Computed values

We ran r2SCAN on the (11-20) surface of V2S3 in R-3c (5.6 Å film) (remark: doubtful: a missing or small moment may come from starting with too little spin, or none) and found that its work function is 5.16 eV.
When a slab cut parallel to the (110) plane of Mg2AuAg (approximately 9 Å thick) is calculated with HSE06 (remark: doubtful), the work function is 3.98 eV.
When the (110) surface of Ca5RhPd4 in P4/mmm (9.9 Å film) is calculated with r2SCAN+rVV10, the work function is 3.12 eV.
When the (100) face of Pd2Te2SeS in P21, No. 4 (18.3 Å thin film) is calculated with HSE06 (remark: doubtful: this k-mesh is coarse for a metal), the work function is 5.00 eV.
When the (0001) face of Zr3NO in R-3, No. 148 (20.8 Å thin film) is calculated with r2SCAN, the work function is 4.15 eV.
When the (10-10) surface of PtAu2 in P-3m1 (12.2 Å film) is calculated with PBEsol, the work function is 5.35 eV.
We ran r2SCAN+rVV10 on a slab cut parallel to the (110) plane of TiRu (ca. 9 Å thick, outermost titanium exchanged for iron) and found that its work function is 4.64 eV.
When a (001) film of LiInF3 (about 13 Å thick (on the ordered crystal's own axes), with Al for the outermost In) is calculated with r2SCAN, the work function is 4.71 eV.
When the (10-10) face of Cu2Si in P-62m, No. 189 (4.0 Å thin film) is calculated with r2SCAN, the work function is 4.67 eV.
When a two-dimensional structure of PtPdTe3S in P3m1, No. 156 (2-layer) is calculated with r2SCAN+rVV10 (remark: doubtful), the work function is 4.60 eV.
We ran r2SCAN on the (10-10) face of ScRu3Sn2 in P-3m1, No. 164 (7.8 Å thin film) and found that its work function is 3.99 eV.
When the (010) face of SrZnSn2 in P21/m, No. 11 (9.0 Å thin film) is calculated with BEEF-vdW, the work function is 3.95 eV.
We ran HISS on a two-dimensional structure of Hf2TaSSe5 and found that its work function is 4.97 eV.
We ran PBEsol on the (010) face of VW2Si6 in Immm, No. 71 (15.6 Å thin film) and found that its work function is 4.40 eV.
We ran r2SCAN on the (11-20) surface of Sc4Au2AgGa in R-3m (4.7 Å film) and found that its work function is 3.78 eV.
When the (100) face of vanadium monoxide (VO) in P4/nmm, No. 129 (12.6 Å thin film) is calculated with r2SCAN, the work function is 3.12 eV.